{"formula": "Sc3GaCN", "sg": "P-3m1", "xc": "r²SCAN", "mean atoms-in-molecules (AIM) basin volume for Sc [Å^3]": 10.2, "mean atoms-in-molecules (AIM) basin volume for Ga [Å^3]": 28.4, "mean atoms-in-molecules (AIM) basin volume for C [Å^3]": 16.6, "mean atoms-in-molecules (AIM) basin volume for N [Å^3]": 14.7}